Simulation summary

formula	system	functional	remark	result
baddeleyite-type HfO2	pair made of S on the O site and Lu on the Hf site, lowest-energy configuration for each charge state	DFT-HSE06	not checked against measurements	defect level E(+1/-1) − E_v, hydrostatic strain with ΔV/V₀ = -1.5% 2.288 eV; defect level E(+1/-1) − E_v, hydrostatic strain with ΔV/V₀ = +1.5% 2.405 eV; (+1/-1) charge transition level above the VBM at -2% biaxial strain in the (001) plane 2.557 eV; (+1/-1) charge transition level above the VBM at +2% biaxial strain in the (001) plane 2.238 eV; (+1/-1) charge transition level above the VBM at -1% strain under uniaxial stress along [100] 2.308 eV; (+1/-1) charge transition level above the VBM at +1% strain under uniaxial stress along [100] 2.386 eV
hydroxylated α-cristobalite SiO2(101) (single silanols, 4.9 OH/nm²)	reaction Ge-O-H* + SiH3(NiPr2) → Ge-O-SiH3* + HNiPr2 (next cycle's ligand exchange; following O-H* + GeCl4 → O-GeCl3* + HCl and then O-GeCl3* + H2O → O-GeCl2(OH)* + HCl and then O-GeCl2(OH)* + H2O → O-GeCl(OH)2* + HCl and then O-GeCl(OH)2* + H2O → O-Ge(OH)3* + HCl; the grafted Ge is bonded to one O of the surface), slab area 1.63 nm² per cell	rev-vdW-DF2//r2SCAN+rVV10	r2SCAN+rVV10 missed its lab check on barriers; a higher saddle may lie on the way; the saddle covers only a later part of the step; the saddle covers only part of the step	E(TS) − E(adsorbed products) 0.40 eV